Calculated properties

According to DFT-r2SCAN, Zr7NbO16 [P1] (remark: the magnetic order is undecided) has a magnetic moment of 0.04 μB per atom.

According to DFT-HSE06, Sr6ScGa(BO3)6 [R-3] has a cell volume per atom of 11.9 Å³ per atom.

At the DFT-r2SCAN level, Ba₃Ir(CN)₃ [P6₃/m] shows a magnetic moment of 0.00 μB per atom.

According to r²SCAN+U, the (01-11) surface of Sr3MnTi2O9 [P-3m1] (on: cation) (remark: with the H2O split) has an Ead of H₂O on a metal(loid) cation of -1.20 eV and a CO adsorption energy minus H₂O adsorption energy on a metal/metalloid cation of 0.54 eV.

At the DFT-r2SCAN level, CoNi8 [P-3m1] shows a shear elastic modulus of 109 GPa and a Young's modulus of 281 GPa.

According to DFT-r2SCAN, the lanthanum silver arsenide La₃Ag₃As₄ [I4̄3d] has a mass density of 7.29 g cm⁻³, a formation energy with respect to competing phases of 211 meV per atom and an atomization energy per atom of 4.10 eV atom⁻¹.

At the DFT-r2SCAN level, a (100)-oriented Zintl phase NaTl surface shows an E_vac − EF of 3.01 eV.

According to DFT-PBEsol, the scandium bismuth telluride Sc₂BiTe [Pbcm] has a compression modulus of 66 GPa.